Computed values

the reaction MoHCp(CO)3* → MoCp(CO)3* + H* on Mo(110) precovered with 11.4 O per nm², 1.75 nm² cell by rev-vdW-DF2 (remark: the layer has a lower arrangement that the search missed) => TS Mo···H distance (bond cleavage) 3.38 Å, magnitude of the imaginary vibrational wavenumber at the saddle point, slab kept rigid 386 cm^-1, transition-state net Bader charge of the adsorbate -1.38 e, zero-point energy contribution to the forward activation barrier 0.00 eV
the reaction MoH2* → MoH* + H* on Mo/Si-terminated tetragonal MoSi2(110) by rev-vdW-DF2 => TS Mo···H distance (bond cleavage) 2.93 Å, magnitude of the imaginary vibrational wavenumber at the saddle point, slab kept rigid 225 cm^-1, transition-state net Bader charge of the adsorbate -0.61 e, zero-point energy contribution to the forward activation barrier -0.07 eV